Calculated properties

EAM (force field) gives dhcp gold (0001) (11.9 Å thick layer) a surface energy per unit area of 0.8 J m-2. Measurements on Au (Fm-3m) find a mean surface energy of 1.41 J/m² (at melting point, in vacuum, zero creep).